Crystal; Space group; Case; Theory; Remark; Result
α-Al2O3; R-3c, #167; complex of a Zr dopant on an Al site and a N dopant on an O site, ground-state configuration in each charge state; DFT-HSE06; "its two charges lie on unlike sites or axes; not checked against measurements"; "transition level ε(+/0) measured from the VBM 2.13 eV; pressure coefficient of the (+1/0) transition level relative to the valence band maximum -2 meV/GPa; pressure coefficient of E_C − ε(+1/0) 53 meV/GPa"
cation–anion co-doped tetragonal ZrO2 (P42/nmc) with Y on 6.25% of cation sites and Cl on 3.12% of anion sites; -; fully relaxed, single Zr30Y2O62Cl2 SQS; DFT-HSE06; "the same calculation in r2SCAN+rVV10 missed its lab check; the tetragonal cell is distorted, and is tetragonal only on average; linear only in small fields"; "direction-averaged clamped-strain static permittivity 39.6; minimum principal value of the static relative permittivity tensor at fixed strain 20.9; ε_2^S (static, ε_1^S ≤ ε_2^S ≤ ε_3^S, principal values) 45.4; largest principal low-frequency dielectric constant, clamped (fixed strain) 52.4"
gallium nitride (GaN); -; complex of a F dopant on a N site and a B dopant on a Ga site, charge +1, spin 1/2, about C1 symmetry, nucleus: B with 3 N at 1.53 Å, part of the defect, 3.71 Å from the atom with the most spin; DFT-HSE06; "this charge is never the stable one; in a test radical the isotropic part was over 25% off the all-electron value"; "smallest-magnitude ¹¹B A-tensor principal component 0.62 MHz; intermediate-magnitude principal value of the ¹¹B hyperfine tensor -0.98 MHz; largest-magnitude principal value of the ¹¹B hyperfine tensor -1.05 MHz; core polarisation term of the ¹¹B isotropic HFCC -0.02 MHz"
C(100)-(2×1):H diamond with one H per dimer C; -; etch step (*C)2(*CH)CH + HF(g) → (*C)2CHF + *CH2 (HF breaking the C-C dimer bond), in-plane cell area of 1.01 nm²; HSE06-D3(BJ)//r2SCAN+rVV10 with a ωB97M-V cluster correction; not checked against measurements; "reactant adsorption energy (negative if bound) -0.13 eV; energy of reaction (infinitely separated reactants to product) 1.50 eV"